Simulation summary

When MgCr2O2(PO4)2 (Fddd, no. 70) is calculated with r2SCAN+U, the μ0M is 0.30 T and the Fermi-level spin polarization is 100 %.
When BaTi10O20 (P-1, no. 2) is calculated with r2SCAN+U, the μ0M is 0.061 T.
When Nb6Cr5Fe (Immm, no. 71) is calculated with r²SCAN, the μ0M is 0.18 T and the Fermi-level spin polarization is -53 %.
When NaEu2Te3 (C2/c) is calculated with r2SCAN+rVV10, the μ0M is 0.76 T and the Fermi-level spin polarization is 100 %.
When Rb3Li2VF8 (P-3m1, no. 164) is calculated with r2SCAN+U, the μ0M is 0.11 T.
We ran r²SCAN on Zr6MnGe2 (P-62m) and found that its μ0M is 0.15 T and its Fermi-level spin polarization is 50 %.
When NbSe2 (P-6m2) is calculated with r2SCAN+rVV10, the μ0M is 0.14 T and the Fermi-level spin polarization is -57 %.
We ran r²SCAN on KSr3(CO3)4 (R32, no. 155) and found that its μ0M is 0.038 T and its Fermi-level spin polarization is -97 %.